DFT results

When Ga on Al's site in Ag2GaAlSe4 (space group I-4) (in the growth that favours it most) is calculated with r²SCAN+rVV10 with HSE06 band edges, the formation energy with Fermi level in mid gap is 0.01 eV.
We ran r²SCAN with HSE06 band edges on antisite Sn on the Sr sublattice (Sn(Sr)) in SrSnV2O8 (space group C2/c) (defect formation energy minimized over growth conditions) (remark: further charges may be stable) and found that its formation energy with Fermi level in mid gap is 1.37 eV.
We ran r²SCAN+rVV10 with HSE06 band edges on interstitial H in Te4O9 (space group R-3) (in equilibrium with the phases into which the crystal would decompose) (remark: further charges may be stable) and found that its formation energy with Fermi level in mid gap is 0.37 eV.
When Mg replacing Cu (Mg(Cu)) in SrCuScSe2S (space group Cmcm) (defect formation energy minimized over growth conditions) is calculated with r²SCAN with HSE06 band edges (remark: further charges may be stable), the formation energy with Fermi level in mid gap is 0.76 eV.